compound & case & functional & remark & reactive adsorption energy E_ads vs. gas-phase adsorbate (more negative = stronger binding) [eV] \\
\hline
CoCp2 adsorbed on hydroxylated wurtzite ZnO(0001), with 5.6 bridging OH per nm² & coverage 0.92 per nm², reacted: split into CoC5H5 (on O) and C5H5 (on Zn), 5 Co-C bonds opened & ωB97M-V//r2SCAN+rVV10 & not checked against measurements; the slab has an unscreened polarization field; other products may be lower & -1.88 \\
B2H6 adsorbed on bare monoclinic HfO2(001) & coverage 0.95 per nm², reacted: split into BH2 (on Hf and O) and BH4 (on Hf), 2 B-H bonds opened & HSE06-D3//r2SCAN+rVV10 & not checked against measurements; the surface is metastable, as it has a lower form; other products may be lower & -2.62 \\
InMe3 adsorbed on α-cristobalite SiO2(101) with 4.9 OCH3 per nm² & coverage 0.61 per nm², reacted: split into InC2H6 (on O) and C2H6 (with CH3 from the surface, unbound), 1 In-C bond opened & rev-vdW-DF2//r2SCAN+rVV10 & not checked against measurements; other products may be lower & -2.10 \\
WCl6 adsorbed on silicon (100)-(2×1) with one OH and one H on every dimer, the OH groups lined up on the same side of the row & coverage 0.85 per nm², reacted: WHCl6 (with H from the surface, on Si) & r2SCAN+rVV10 & not checked against measurements; the surface is metastable, as it has a lower form; other products may be lower & -1.28 \\
acetylacetone (enol) adsorbed on AlN(10-10), with one NH2 on each top Al and one H on each top N & coverage 1.08 per nm², reacted: split into C5H7O2 (unbound) and H (on N), 1 O-H bond opened & ωB97M-V//r2SCAN+rVV10 & not checked against measurements; other products may be lower & -1.22 \\
SiH2(NEt2)2 adsorbed on bare TiN(111), ending in Ti & coverage 0.68 per nm², reacted: split into SiC8H20N2 (on Ti) and 2 × H (on Ti), 2 Si-H and 1 C-H bonds opened and 1 Si-H bond formed & vdW-DF2 & the same calculation in r2SCAN+rVV10 missed its lab check; other products may be lower & -4.67 \\
MoF6 adsorbed on hydroxylated β-Ga2O3(010), with 5.8 terminal OH and 5.8 bridging OH per nm² & coverage 0.73 per nm², reacted: split into MoOF5 (with O from the surface, on Ga) and F (on Ga), 1 Mo-F bond opened & RPBE-D3//r2SCAN+rVV10 & not checked against measurements; other products may be lower & -0.86 \\
CF2 adsorbed on Ge(110), with one H on each top Ge atom & coverage 0.74 per nm², reacted: CHF2 (with H from the surface, on Ge) & ωB97M-V//r2SCAN+rVV10 & not checked against measurements; other products may be lower & -2.45 \\
H2 adsorbed on bare β-Si3N4(0001) & coverage 0.67 per nm², reacted: split into H (on N) and H (on Si), 1 H-H bond opened & rev-vdW-DF2//r2SCAN+rVV10 & not checked against measurements; the surface is metastable, as it has a lower form & -2.07 \\
SiHCl3 adsorbed on bare GaN(10-10) & coverage 1.01 per nm², reacted: split into SiHCl2 (on Ga and N) and Cl (on Ga), 1 Si-Cl bond opened & HSE06-D3//r2SCAN+rVV10 & not checked against measurements; other products may be lower & -3.44 \\
Sn(NMe2)4 adsorbed on fluorinated rutile SnO2(110), with 4.7 terminal F and 4.7 bridging F per nm² & coverage 0.78 per nm², reacted: its Sn on 2 F, rearranged, and in the adsorbate 1 Sn-N bond opened and 1 N-N bond formed & RPBE-D3//r2SCAN+rVV10 & not checked against measurements; electrons probably enter the slab's conduction band, so it's sensitive to the cell and method; depends on the slab's thickness; other products may be lower & -2.44 \\